Computed values

Task: estimate the DFT-HSE06 result for the (001) tetragonal Ru2W surface (space group I41/amd) (thickness t = 11.7 Å) (remark: doubtful: it includes the strain energy of another functional's geometry).
Answer: E_surf 3.60 J/m²

Q: What does DFT (LDA) give for the (101) surface of V2Sn (space group I4/mmm) (15.2 Å film)?
A: The density of states within about 0.2 eV of the Fermi energy is 0.858 states/eV per atom.

Task: estimate the PET-OMat-S (machine-learned potential) result for cubic GaAl3Ni4Mn4Nb4 (space group P-43m).
Answer: shear modulus (VRH average) 57.12 GPa, VRH-averaged elastic modulus E 155.3 GPa, max. Γ phonon freq. (computed cell) 328.7 cm⁻¹, energy relative to the composition-weighted average of NbMnNiAl and NbMnNiGa in their F-43m forms -0.720 meV per atom, Hill-averaged Poisson ratio 0.359 and longitudinal wave velocity of the polycrystalline aggregate 5.885 km s⁻¹

Q: What does r²SCAN+D3(BJ) give for C substituting for Se in 2H-TaSe2 (space group P63/mmc) (1 in 16)?
A: The lattice constant a is 3.446 Å, the lattice constant c is 12.96 Å, the average nearest-neighbor distance at the 3-coordinate dopant site is 2.077 Å and the relative change in mean atomic volume is -0.071 %.

Task: estimate the PET-OMat-S (machine-learned potential) result for tetragonal RhSrGe3 (space group I4mm) (remark: without LO-TO splitting).
Answer: highest optical phonon frequency at Γ 229 cm⁻¹

Task: estimate the TM result for the (001) tetragonal CoZrGe surface (space group P4/nmm) (thickness t = 19.2 Å) (remark: doubtful: it includes the strain energy of another functional's geometry).
Answer: E_surf 1.70 J/m²

Q: What does DFT-PBEsol give for cubic CuNiHfMg (space group F-43m)?
A: The atomic volume is 14.9 Å3/atom.

Q: What does DFT-HSE06 give for the (100) surface of Sr2SnSb2 (space group P4/mbm) (4.1 Å film)?
A: The calculated energy band gap is 0.00 eV.

Q: What does MACE-MPA-0 (machine-learned potential) give for Te(Zr) in monoclinic ZrSe3 (space group P21/m) (1 out of 8) (remark: doubtful: it includes the strain energy of another functional's geometry)?
A: The substitution energy E_sub is 4.99 eV.

Task: estimate the BEEF-vdW result for orthorhombic InAl11P2Sb10 (space group Amm2).
Answer: CBM effective mass 0.17 m_e

Q: What does DFT-PBEsol give for the (101) tetragonal YLiS2 surface (space group I41/amd) (thickness t = 9.7 Å)?
A: The conduction band minimum below the vacuum level is 3.56 eV.

Q: What does DFT-PBEsol give for the (001) tetragonal Cu8Ni surface (space group I4/mmm) (thickness t = 3.6 Å)?
A: The E_surf is 1.95 J/m².